DFT results

## monoclinic potassium tetrathionate (KS₂O₃) (space group Cc, No. 9), self-localized hole
r²SCAN results
energy gain of the trapped state over the delocalized state: 0.98 eV
trap level above the valence band edge: 2.16 eV
lattice deformation energy: 1.18 eV
activation energy for hopping: 0.38 eV

## rhombohedral MgGeTe₂ (space group R-3m, No. 166), self-localized hole
r2SCAN+rVV10 results
remark: no self-trapped carrier was found
energy gain of the trapped state over the delocalized state: 0.00 eV

## monoclinic BiSnBS₄ (space group P2₁, No. 4), self-trapped electron polaron
r2SCAN+rVV10 results
energy gain of the trapped state over the delocalized state: 0.13 eV

## half-Heusler ScPdSb (space group F-43m, No. 216), self-trapped electron polaron
r²SCAN results
remark: no self-trapped carrier was found
energy gain of the trapped state over the delocalized state: 0.00 eV

## tetragonal magnesium tin nitride (MgSnN₂) (space group I-42d, No. 122), self-trapped electron polaron
r²SCAN results
remark: no self-trapped carrier was found
energy gain of the trapped state over the delocalized state: 0.00 eV

## tetragonal In₂TeSe₄ (space group I4/m, No. 87), self-localized hole
r2SCAN+rVV10 results
energy gain of the trapped state over the delocalized state: 0.20 eV
trap level above the valence band edge: 0.65 eV
lattice deformation energy: 0.45 eV
activation energy for hopping: 0.13 eV

## triclinic Ca₂(Se₂O₅)(SeO₃) (space group P-1, No. 2), self-localized hole
r²SCAN results
energy gain of the trapped state over the delocalized state: 0.82 eV
trap level above the valence band edge: 2.37 eV
lattice deformation energy: 1.55 eV

## CaBr2·6H2O (space group P321), self-trapped electron
r2SCAN+rVV10 results
remark: no self-trapped carrier was found
energy gain of the trapped state over the delocalized state: 0.00 eV

## BaAgScSe3 (space group P21/m), self-trapped hole
r2SCAN+rVV10 results
remark: no self-trapped carrier was found
energy gain of the trapped state over the delocalized state: 0.00 eV

## monoclinic strontium orthogermanate (Sr₂GeO₄) (space group P2₁/c, No. 14), self-trapped electron polaron
r²SCAN results
energy gain of the trapped state over the delocalized state: 0.45 eV
energy level below the conduction band minimum: 2.63 eV
lattice deformation energy: 2.18 eV

## HgCdTe2 (space group P-4m2), self-trapped hole
r2SCAN+rVV10 results
remark: no self-trapped carrier was found
energy gain of the trapped state over the delocalized state: 0.00 eV

## tetragonal ordered Sr₀.₅Ca₀.₅O (space group I4₁/amd, No. 141), self-trapped electron polaron
r²SCAN results
remark: no self-trapped carrier was found
energy gain of the trapped state over the delocalized state: 0.00 eV

## monoclinic SrSn₂Cl₆·5H₂O (space group C2/c, No. 15), self-localized hole
r2SCAN+rVV10 results
energy gain of the trapped state over the delocalized state: 1.07 eV
trap level above the valence band edge: 2.54 eV
lattice deformation energy: 1.47 eV
activation energy for hopping: 0.48 eV

## tetragonal strontium stannate, self-trapped electron polaron
r²SCAN results
remark: no self-trapped carrier was found
energy gain of the trapped state over the delocalized state: 0.00 eV

## triclinic Ca₂ZrTiSi₂O₁₀ (space group P-1, No. 2), self-localized hole
r²SCAN results
energy gain of the trapped state over the delocalized state: 1.06 eV
trap level above the valence band edge: 2.57 eV
lattice deformation energy: 1.51 eV
activation energy for hopping: 0.52 eV

## orthorhombic C₁₄H₁₂Ag₂N₈S₂ (space group Aea2, No. 41), self-trapped electron polaron
r2SCAN+rVV10 results
remark: the carrier may be free
energy gain of the trapped state over the delocalized state: 0.23 eV
energy level below the conduction band minimum: 0.63 eV
lattice deformation energy: 0.36 eV
activation energy for hopping: 0.23 eV